Computed values

HSE06 hybrid DFT predicts that tetragonal In2GeTe4 in I-4 has a calculated band gap of 1.1 eV.
DFT (PBEsol) gives hexagonal Zr2AlN in P6_3/mmc a net moment of 0.0 μB/atom.
r2SCAN meta-GGA predicts that cubic cadmium selenide (1 1 0) in F-43m has an ionization energy of 6.0 eV. In experiments on CdSe (phase not stated), the ionisation energy is 6.62 eV (single crystal, (110) face, 1x1 surface).
r2SCAN meta-GGA predicts that tetragonal CuHg2AlS4 in I-42m has a net moment of 0.0 μB/atom.
r2SCAN meta-GGA predicts that monoclinic K2ZrGe2O7 in C2/c has a bulk modulus of 66 GPa.
r2SCAN meta-GGA gives chalcopyrite copper gallium selenide a density of 5.54 g/cm³, an energy above competing phases of -42 meV/atom and a cohesive energy of 3.52 eV/atom. Measurements on it find a density of 5.56 g/cm³ (chalcopyrite) and a cohesive energy of 3.456 eV per atom (heat of atomization).
HSE06+D3 predicts that rhombohedral ZrSnO3 in R-3 has a calculated band gap of 2.8 eV.
r2SCAN+rVV10 predicts that monoclinic InGaAsP in Cc has a bulk modulus of 73 GPa.